Simulation summary

Task: estimate the r2SCAN+U result for the (110) surface of MnSnF4 (space group Cmc21).
Answer: surface energy 0.3 J/m²

Q: What does r2SCAN+U give for the (111̄) surface of wolframite-type manganese(II) molybdate (space group P2/c)?
A: The surface energy is 0.7 J/m².

Q: What does r²SCAN give for the (001) surface of ordered CdGeAs₀.₅P₁.₅ (space group C2)?
A: The surface energy is 0.8 J/m².

Task: estimate the r2SCAN+rVV10 result for the (101) surface of Pb7Bi4Se13 (space group C2/m).
Answer: surface energy 0.5 J/m²

Q: What does r²SCAN give for the (101) surface of B2 C3 Th2 (space group Pnnm)?
A: The surface energy is 1.1 J/m².

Q: What does r²SCAN give for the (110) surface of ordered MgSn₀.₅Ge₀.₅N₂ (space group Pc) (remark: may be polar)?
A: The surface energy is 1.9 J/m².

Task: estimate the r²SCAN result for the (113̄) surface of Ca1 Ho1 O6 V2 (space group Pc).
Answer: surface energy 1.4 J/m²

Q: What does r²SCAN give for the (105) surface of ordered Mg₀.₅Cd₀.₅GeP₂ (space group I4̄) (remark: may be polar)?
A: The surface energy is 0.9 J/m².

Task: estimate the r²SCAN result for the (100) surface of ordered Sn₀.₅Ge₀.₅O₂ (space group Cmmm).
Answer: surface energy 1.4 J/m²

Q: What does r2SCAN+rVV10 give for the (112̄0) surface of Ba3 Bi2 O8 (space group R3̄m)?
A: The surface energy is 0.7 J/m².

Q: What does r²SCAN give for the (131) surface of La1 Pt2 Si1 (space group Cmcm)?
A: The surface energy is 1.1 J/m².

Task: estimate the r²SCAN result for the (103) surface of Ti3MoRh (space group I4mm).
Answer: surface energy 2.3 J/m²

Q: What does r²SCAN give for the (101̄2) surface of Cu1 Ga1 Hf1 (space group P6₃mc)?
A: The surface energy is 1.9 J/m².

Task: estimate the r²SCAN result for the (100) surface of Fe1 Mo6 Ta5 (space group Immm).
Answer: surface energy 2.8 J/m²

Q: What does r²SCAN give for the (10-13) surface of Hf2ZrB6 (space group P6/mmm)?
A: The surface energy is 3.0 J/m².

Q: What does r²SCAN give for the (110) surface of Fe8 Pt1 (space group I4/mmm)?
A: The surface energy is 2.3 J/m².